Simulation summary

crystal, case, theory, remark, result
a-Ga-Zn-O (cation ratio Ga:Zn = 5:1), "O atom (bonded to 3 Ga; 3.04 Å from the defect) at interstitial H (charge -1; as H on metal; nearest metals Ga at 1.7 Å, Ga at 1.8 Å, Ga at 2.8 Å, Ga at 3.0 Å and Ga at 3.6 Å)", HSE06 on r2SCAN geometries, such values missed their lab check; a learned potential made the glass; usually not the lowest form at this charge; includes a lasting rearrangement of the glass, quadrupole coupling C_Q of ¹⁷O 5.11 MHz
a-InGaZnO (In:Ga:Zn = 3:1:1), "O atom (of a hydroxyl; neighbours Ga at 2.07 Å (which has 5 O), Ga at 2.23 Å (6 O), In at 2.26 Å (6 O); H at 0.984 Å; 0.98 Å from the defect) at interstitial H (charge -1; as a hydroxyl; nearest metals Ga at 2.5 Å, In at 2.7 Å, Ga at 2.7 Å, In at 2.9 Å and Ga at 3.1 Å)", LAK on r2SCAN geometries, "such values missed their lab check; a learned potential made the glass; it may ionize in a larger cell; metals trap two of the electrons, and in HSE06 such forms are almost never as stable as charge +1; includes a lasting rearrangement of the glass", quadrupole coupling C_Q of ¹⁷O -6.27 MHz; field-gradient asymmetry η 0.14
a-Ga-Zn-O (cation ratio Ga:Zn = 1:1), "O atom (bonded to 2 Ga and 1 Zn; 3.21 Å from the defect) at an O vacancy holding one H (charge -1; as H on metal; the missing O was bonded to 2 Ga and 2 Zn; nearest metals Ga at 1.1 Å, Ga at 1.7 Å, Zn at 2.3 Å, Zn at 2.4 Å and Zn at 3.5 Å)", r2SCAN meta-GGA, such values missed their lab check; a learned potential made the glass; metals trap two of the electrons, quadrupole coupling C_Q of ¹⁷O 5.62 MHz; field-gradient asymmetry η 0.55
a-In-Zn-O (cation ratio In:Zn = 2:1), "O atom (neighbours In at 2.01 Å (which has 5 O), In at 2.08 Å (5 O), In at 2.13 Å (6 O); 3.47 Å from the defect) at an O vacancy holding one H (charge +1; as H on metal; the missing O was bonded to 2 In and 1 Zn; nearest metals Zn at 1.8 Å, In at 2.1 Å, In at 2.6 Å, In at 3.7 Å and Zn at 3.8 Å)", r2SCAN meta-GGA, such values missed their lab check; a learned potential made the glass; includes a lasting rearrangement of the glass, quadrupole coupling C_Q of ¹⁷O 4.84 MHz; field-gradient asymmetry η 0.85